{"compound": "monoclinic Al2ScInN4", "space_group": "P2/m, no. 10", "method": "MACE-MPA-0 (machine-learned potential)", "formation enthalpy [eV atom⁻¹]": -0.96}